Calculated properties

Task: estimate the PBEsol on HSE06 geometries result for Al on Ga's site next to Li on Ga's site in wurtzite GaN (P63mc) (charge -1, spin 1/2, about C1 symmetry, nucleus: Ga with 4 N at 1.93 to 1.96 Å, 1.94 Å from the atom with the most spin, the lower in isotropic coupling's size of 2 such) (remark: the isotropic part lacks core polarization).
Answer: isotropic hyperfine parameter a(⁶⁹Ga) -67.9 MHz and ⁶⁹Ga anisotropic hyperfine parameter b (A∥ = a + 2b) 1.62 MHz

Task: estimate the r2SCAN on HSE06 geometries result for the zinc–hydrogen complex (Zn_Ga–Hᵢ) in zinc-blende gallium monophosphide (charge -1, spin 1/2, about Cs symmetry, nucleus: Ga with 4 P at 2.37 to 2.58 Å, with the most spin) (remark: this charge is never the stable one; the isotropic part lacks core polarization; in a test radical the isotropic part was over 25% off the all-electron value).
Answer: isotropic hyperfine parameter a(⁶⁹Ga) 1617 MHz and ⁶⁹Ga anisotropic hyperfine parameter b (A∥ = a + 2b) 58.8 MHz

Task: estimate the PBEsol on HSE06 geometries result for C on O's site next to Sn on Ga's site in β-Ga2O3 (C2/m) (charge 0, spin 1/2, on the Ga site with 6 O at a mean 2.00 Å and the O site with 3 Ga at a mean 1.87 Å, about Cs symmetry, nucleus: Ga with 3 O at 1.86 to 1.89 Å and 1 C at 1.87 Å, 1.87 Å from the atom with the most spin, mean of 2 alike) (remark: this charge is never the stable one; the isotropic part lacks core polarization).
Answer: isotropic hyperfine parameter a(⁶⁹Ga) -154 MHz and ⁶⁹Ga anisotropic hyperfine parameter b (A∥ = a + 2b) 5.56 MHz

Task: estimate the PBEsol on HSE06 geometries result for the gallium–tellurium complex (Ga_As–Te_As) in zinc-blende gallium monoarsenide (F4̄3m) (charge 0, spin 1/2, about Cs symmetry, nucleus: Ga with 1 Ga at 2.39 Å, 2 As at 2.44 Å and 1 Te at 2.77 Å, 2.39 Å from the atom with the most spin) (remark: the isotropic part lacks core polarization).
Answer: isotropic hyperfine parameter a(⁶⁹Ga) 183 MHz and ⁶⁹Ga anisotropic hyperfine parameter b (A∥ = a + 2b) 9.41 MHz